Simulation summary

We ran scalar-relativistic r2SCAN on the Lu + Hg system (two neutral atoms in free space) (spin treatment: unrestricted, state: lowest found) (remark: spin-contaminated, so the true ground state's may differ) and found that its difference between the numbers of majority- and minority-spin electrons at 1.8 Å is 1.
When the reaction CH3CH2CH3* → CH3CH2CH2* + H* on Pt(111) is calculated with rev-vdW-DF2, the d_TS(C-H), breaking bond is 1.53 angstrom, the ν_imag of the transition state (magnitude, slab frozen) is 921 1/cm, the net QTAIM charge on the adsorbate in the transition state is 0.20 e and the ZPE difference between transition state and initial state is -0.12 eV.
We ran r²SCAN on Cr(i) diffusion in niobium nitride Nb4N3 in I4/mmm (remark: not checked against measurements) and found that its 3D migration barrier is 2.45 eV and its highest saddle-point energy along the Cr diffusion path relative to bulk Cr is 7.82 eV.
We ran HSE on the gold interstitial in rhombohedral YOF (Δμ_i = 0 for all elements, relative to the elemental phases) (remark: a lower state may be missing; not checked against measurements) and found that its formation energy (E_F = E_g/2) is 5.56 eV, its preferred defect charge q with the electron chemical potential at mid-gap is 1 e, its formation energy at the VBM for charge state +4 is -0.93 eV, its formation energy at the VBM for charge state +3 is -0.65 eV and its formation energy at the VBM for charge state +1 is 2.24 eV.
We ran ωB97M-V//ωB97X-D3(BJ) on an intermediate of the gas-phase protolysis PtF6 + CH3CH2OH → Pt(CH3CH2O)F5 + HF (triplet, whose only reacting bonds are the old Pt-F and the new H-F) (remark: not checked against measurements; strong spin-orbit coupling is left out) and found that its enthalpy minus the summed enthalpies of the isolated reactants, all at 298 K is -74.3 kJ mol⁻¹.
We ran HISS on a C vacancy near the Al2O3/4H-SiC(0001) interface (depth 5.9 Å in 4H-SiC from interface 2, C-face (000-1) 4H-SiC/Al2O3, 4-fold Si-coordinated site) (remark: one site in one model; the same calculation in HSE06 missed its lab check) and found that its spacing of the (q/q−1) and (q+1/q) charge transition levels, U_eff = ε(q/q−1) − ε(q+1/q), at q = +1 is 0.13 eV, its spacing of the (q/q−1) and (q+1/q) charge transition levels, U_eff = ε(q/q−1) − ε(q+1/q), at q = 0 is 1.23 eV and its spacing of the (q/q−1) and (q+1/q) charge transition levels, U_eff = ε(q/q−1) − ε(q+1/q), at q = -1 is -0.09 eV.
We ran r2SCAN+rVV10 on Br-exchanged β-Si3N4(0001) (initially 6.0 OH and 6.0 NH per nm², 0.7 OH per nm² replaced by Br) (periodic surface cell, 1.50 nm² in area) (remark: the starting surface has a lower form) and found that its avg. Bader partial charge, added Br on 1 Si is -0.72 e and its mean length of the Br-Si bonds formed by added Br with Si coordination number 1 is 2.250 angstrom.
We ran HSE06 on r2SCAN geometries on a Zn atom (bonded to 4 O; 3.64 Å from the defect) at interstitial H (charge -1; as H on metal; nearest metals Ga at 1.5 Å, Ga at 2.6 Å, Ga at 2.8 Å, Ga at 3.1 Å and Zn at 3.1 Å) in gallium zinc oxide (amorphous, 2 Ga per 1 Zn) (remark: such values missed their lab check; a learned potential made the glass; usually not the lowest form at this charge; includes a lasting rearrangement of the glass) and found that its zinc-67 quadrupolar coupling C_Q is 11.9 MHz.